DFT results

r²SCAN+rVV10 run on Al4Sb3As (space group I-42m, tetragonal), (103)-oriented surface (remark: may be polar) finished: surface energy σ = 0.97 J m-2